Simulation summary

- low-density non-crystalline InGaZnO4 (mass density 5.24 g/cm³), O atom (of a hydroxyl; neighbours In at 2.11 Å (which has 5 O), Zn at 2.17 Å (4 O), Zn at 2.19 Å (4 O); H at 0.973 Å; 0.97 Å from the defect) at interstitial H (charge +1; as a hydroxyl; nearest metals In at 2.6 Å, Zn at 2.7 Å, Zn at 2.7 Å, Zn at 2.7 Å and Ga at 3.3 Å): HSE06 on r2SCAN geometries (remark: such values missed their lab check; a learned potential made the glass) ¹⁷O C_Q -5.89 MHz, asymmetry parameter η of the electric field gradient tensor 0.67